| formula | space group | theory | result |
|---|---|---|---|
| AgSc(CO3)2 | C2/c | r²SCAN | average on-site harmonic force constant for silver 69 N/m; average on-site harmonic force constant for scandium 214 N/m; average on-site harmonic force constant for carbon 888 N/m; average on-site harmonic force constant for oxygen 406 N/m |
| strontium aluminum arsenide Sr5Al2As6 | No. 55 | r2SCAN+rVV10 | average on-site harmonic force constant for strontium 78 N/m; average on-site harmonic force constant for aluminum 114 N/m; average on-site harmonic force constant for arsenic 102 N/m |
| CsCl-type ScCo | - | r²SCAN | average on-site harmonic force constant for scandium 135 N/m; average on-site harmonic force constant for cobalt 102 N/m |
| Hf-Al compound Hf2Al | No. 140 | r²SCAN | average on-site harmonic force constant for hafnium 127 N/m; average on-site harmonic force constant for aluminum 147 N/m |
| 2H-tungsten disulfide | No. 194 | r2SCAN+rVV10 | average on-site harmonic force constant for tungsten 448 N/m; average on-site harmonic force constant for sulfur 228 N/m |
| Sr4(CN2)N2 | No. 62 | r²SCAN | average on-site harmonic force constant for strontium 106 N/m; average on-site harmonic force constant for carbon 820 N/m; average on-site harmonic force constant for nitrogen 268 N/m |
| alpha-lithium aluminum hydride | No. 14 | r²SCAN | average on-site harmonic force constant for lithium 40 N/m; average on-site harmonic force constant for aluminum 272 N/m; average on-site harmonic force constant for hydrogen 84 N/m |
| InHf2(PO4)3 | R-3c | r²SCAN | average on-site harmonic force constant for indium 22 N/m; average on-site harmonic force constant for hafnium 407 N/m; average on-site harmonic force constant for phosphorus 1015 N/m; average on-site harmonic force constant for oxygen 352 N/m |
| La2MoSiO8 | No. 14 | r²SCAN | average on-site harmonic force constant for lanthanum 178 N/m; average on-site harmonic force constant for molybdenum 903 N/m; average on-site harmonic force constant for silicon 686 N/m; average on-site harmonic force constant for oxygen 248 N/m |
| Cd2TeSe | No. 122 | r2SCAN+rVV10 | average on-site harmonic force constant for cadmium 82 N/m; average on-site harmonic force constant for tellurium 109 N/m; average on-site harmonic force constant for selenium 114 N/m |
| NaHgF3 | P213 | r²SCAN | average on-site harmonic force constant for sodium 61 N/m; average on-site harmonic force constant for mercury 150 N/m; average on-site harmonic force constant for fluorine 68 N/m |
| hafnium zirconium sulfide Hf2ZrS6 | No. 12 | r2SCAN+rVV10 | average on-site harmonic force constant for hafnium 186 N/m; average on-site harmonic force constant for zirconium 177 N/m; average on-site harmonic force constant for sulfur 135 N/m |
| calcium zinc manganese oxide Ca3ZnMnO6 | No. 167 | r2SCAN+U | average on-site harmonic force constant for calcium 132 N/m; average on-site harmonic force constant for zinc 131 N/m; average on-site harmonic force constant for manganese 495 N/m; average on-site harmonic force constant for oxygen 174 N/m |
| Cd2P2Se6 | R-3 | r2SCAN+rVV10 | average on-site harmonic force constant for cadmium 60 N/m; average on-site harmonic force constant for phosphorus 287 N/m; average on-site harmonic force constant for selenium 121 N/m |
| aluminum oxychloride (AlOCl) | No. 29 | r2SCAN+rVV10 | average on-site harmonic force constant for aluminum 387 N/m; average on-site harmonic force constant for oxygen 312 N/m; average on-site harmonic force constant for chlorine 114 N/m |
| SrMg2(AsO4)2 | No. 2 | r²SCAN | average on-site harmonic force constant for strontium 98 N/m; average on-site harmonic force constant for magnesium 173 N/m; average on-site harmonic force constant for arsenic 814 N/m; average on-site harmonic force constant for oxygen 269 N/m |
| barium thulium ruthenium oxide Ba3TmRu2O9 | No. 194 | r²SCAN | average on-site harmonic force constant for barium 81 N/m; average on-site harmonic force constant for thulium 266 N/m; average on-site harmonic force constant for ruthenium 559 N/m; average on-site harmonic force constant for oxygen 172 N/m |
| Sr3Te2Se | P-3m1 | r2SCAN+rVV10 | average on-site harmonic force constant for strontium 68 N/m; average on-site harmonic force constant for tellurium 72 N/m; average on-site harmonic force constant for selenium 63 N/m |
| Mg4B2S6O25 | P-3 | r²SCAN | average on-site harmonic force constant for magnesium 158 N/m; average on-site harmonic force constant for boron 490 N/m; average on-site harmonic force constant for sulfur 1305 N/m; average on-site harmonic force constant for oxygen 412 N/m |
| Ca2HfZrO6 | P21/c | r²SCAN | average on-site harmonic force constant for calcium 120 N/m; average on-site harmonic force constant for hafnium 373 N/m; average on-site harmonic force constant for zirconium 361 N/m; average on-site harmonic force constant for oxygen 182 N/m |
| actinium oxybromide (AcOBr) | No. 129 | r²SCAN | average on-site harmonic force constant for actinium 175 N/m; average on-site harmonic force constant for oxygen 124 N/m; average on-site harmonic force constant for bromine 49 N/m |
| KH2PO2 | C2/c | r²SCAN | average on-site harmonic force constant for potassium 41 N/m; average on-site harmonic force constant for hydrogen 143 N/m; average on-site harmonic force constant for phosphorus 918 N/m; average on-site harmonic force constant for oxygen 329 N/m |
| potassium lanthanum sulfide (KLaS2) | No. 166 | r2SCAN+rVV10 | average on-site harmonic force constant for potassium 36 N/m; average on-site harmonic force constant for lanthanum 129 N/m; average on-site harmonic force constant for sulfur 79 N/m |
| C16H24Mn2N2O10 | No. 2 | r2SCAN+rVV10 | average on-site harmonic force constant for nitrogen 772 N/m; average on-site harmonic force constant for hydrogen 228 N/m; average on-site harmonic force constant for manganese 167 N/m; average on-site harmonic force constant for carbon 839 N/m; average on-site harmonic force constant for oxygen 413 N/m |